Calculated properties

Crystal & Space group & Method & Volume [Å³ per atom] \\
\hline
orthorhombic BiFS & Pnma & rev-vdW-DF2 & 18.9 \\